Calculated properties

- cubic NiAl (Pm3̄m), [011]-oriented step edge on the aluminum-terminated (100) face, unreconstructed, one layer high, from the vicinal (3 -1 1) surface with terraces 6.1 Å wide, lowest-energy edge termination in PBEsol at midway chemical potentials, whose least coordinated atom is Al with 7 neighbours, with 1 fewer Al atom per period than the crystal and its terraces would have, for the Ni atom with 8 neighbours within 2.98 Å: DFT (PBEsol) outward displacement from the bulk site (normal to the vicinal surface) -0.17 Å, mean change in its bond lengths from the bulk -3.8 %, centre of its occupied d states (relative to the Fermi level) -1.86 eV